rhombohedral lithium tantalate, O vacancy (V$_{\mathrm{O}}$) diffusion, charge state +2
functional: CCSD(T) embedded in RPA+
remark: not checked against measurements
hopping barrier ΔE$_{mig}$ (single hop, 3rd shortest distance, d = 2.83 Å): 0.98 eV

diamond-cubic silicon, K$_{\mathrm{i}}$ migration, charge state +1
functional: HSE06
migration barrier in all three dimensions: 1.51 eV